According to vdW-DF-cx, Rh₂Al₂Ge (space group C2/m, No. 12) has a theoretical band gap of 0.00 eV.

At the r2SCAN level, MnFe₂Al (space group I4/mmm, No. 139) shows a theoretical gap between filled and empty levels of 0.000 eV.

According to HSE03, the (110) facet of BaSrIn (space group F4̄3m, No. 216) (5.8-Å-thick slab) (remark: doubtful: it includes the strain energy of another functional's geometry) has a surface energy of 0.39 J/m2.

At the r2SCAN level, the (112̄0) facet of TaW₃N₄ (space group P6̄m2, No. 187) (7.2-Å-thick slab) shows a surface energy of 2.11 J/m2.

At the r2SCAN level, K₂TeSe₃ (space group P2₁/c, No. 14) shows a formation energy of -0.85 eV/atom.

At the BLYP+D3 level, the (100) facet of LiCl₂ (space group P1̄, No. 2) (7.0-Å-thick slab) shows an electron affinity of 4.07 eV.

At the HISS level, a neutral Li interstitial in Rb2LiVBr6 (space group P-3m1) (30-atom cell) shows a net spin moment of the cell of 7 μB and a largest spin moment on one atom of 2.336 μB.

According to HSEsol+SOC, the (100) facet of CsRbBr₂F₂ (space group I4mm, No. 107) (6.2-Å-thick slab) has an electron affinity of 3.00 eV.

According to MACE-MPA-0 (machine-learned potential), Fe2Co2Ge (space group R-3m) has a formation energy of -0.11 eV/atom.

According to LDA, Ba3Fe2SnO9 (space group P-3m1) has a largest spin moment on one atom of 3.024 μB.

At the r2SCAN level, a sheet of Cu2VS4 (space group P-42m) (2 layers) shows a density of states within about 0.2 eV of the Fermi level of 0.813 states/eV per atom.

At the optPBE-vdW level, Mn_Ti in TiRh₂Sn (space group I4/mmm, No. 139) (1/8 substitution) (remark: doubtful: it includes the strain energy of another functional's geometry) shows a substitution energy of 1.24 eV.